Calculated properties

HSE06 + one-dimensional multiphonon theory predicts that a hafnium monovacancy (V_{Hf}) in m-HfO2 (N↑ − N↓ equivalent to 0 μB at q = 0 and 1 μB at q = -1) (remark: a lower electronic state was found; the carrier changes its orbital on the way; one vibration describes it poorly; from an extrapolated curve; such values missed their lab check badly, and real capture can be far faster) has a direct NMP electron capture cross section, 300 K, charge state 0 of 1.3e-17 cm², a direct NMP electron capture cross section, 150 K, charge state 0 of 1.6e-17 cm², a direct NMP electron capture cross section, 450 K, charge state 0 of 1.2e-17 cm², a nonradiative electron capture coefficient at room temperature, direct multiphonon emission, for a center initially in charge state 0 of 1.2e-10 cm³/s and an apparent activation energy for thermally activated electron capture, from σ_n(T) near 300 K, capture at charge 0 of -0.01 eV.